Simulation summary

crystal & symmetry & method & formation energy [eV/atom] \\
\hline
KCaBrI$_{2}$ & P2$_{1}$/m & DFT-r2SCAN & -2.04 \\